First-principles data

Within PBEsol, AuGaTe2 in I-42d is found to have a frequency of the lowest Γ-point optical mode (negative values denote imaginary frequencies) of 25.13 cm^-1.

Within r2SCAN, ScZrSi2Sb2 in P4mm is found to have a frequency of the lowest Γ-point optical mode (negative values denote imaginary frequencies) of 96.32 cm^-1.

Cd2Hg2ZnSe5 in R3m was studied in r2SCAN, where its frequency of the lowest Γ-point optical mode (negative values denote imaginary frequencies) equals 17.31 cm^-1, its mean κ_lat (T = 300 K) equals 0.851 W m⁻¹ K⁻¹, its phonon thermal conductivity perpendicular to the c-axis at room temperature equals 1.014 W m⁻¹ K⁻¹ and its isotropic average of the lattice thermal conductivity tensor at room temperature in the absence of isotopic disorder equals 0.855 W m⁻¹ K⁻¹.

AsSb3Se3Te3 in Pm was studied in r²SCAN+rVV10, where its frequency of the lowest Γ-point optical mode (negative values denote imaginary frequencies) equals 34.73 cm^-1.